DFT results

Task: estimate the LDA result for PdFeTe2 in P-3m1 (remark: doubtful).
Answer: elastic stiffness c44 37.62 GPa, Poisson's ratio (Voigt–Reuss–Hill average) 0.322, polycrystalline longitudinal elastic wave velocity vl 3.815 km s⁻¹, transverse acoustic velocity vT in polycrystalline form 1.955 km s⁻¹ and θD^el 244.1 K

Task: estimate the r2SCAN+rVV10 result for the (10-10) surface plane of PdNiIn3 in P-3m1 (t_film = 11.5 Å).
Answer: computed bandgap 0.0 eV